Calculations on Mg4Rh2IrAu in R-3m, #166 with SevenNet-0 (machine-learned potential) yield a compression modulus of 114 GPa.

Calculations on Pt2VTeSe5 in Cm with GGA-PBEsol yield a compression modulus of 48 GPa.

With SG4, we obtain for GaAlPSb in Pmc21, #26 a compression modulus of 67 GPa.

Calculations on Ru4PtNi in Cm, #8 (ordered Cm structure with 50% unlike-atom pairs) with GGA-PBEsol yield a compression modulus of 316 GPa.

With MACE-MPA-0 (machine-learned potential), we obtain for Nd2InNO3 in I4mm, #107 a compression modulus of 107 GPa.

Calculations on C4H20B4Cl2N2O6 in P-1, #2 (under 3 GPa pressure) with HSE06+D3(BJ) yield a compression modulus of 30 GPa.

With rev-vdW-DF2, we obtain for FeGa in Pm-3m, #221 a compression modulus of 187 GPa.

Calculations on W8Re in I4/mmm (on the lattice of Nb8Re) with r²SCAN yield a compression modulus of 203 GPa.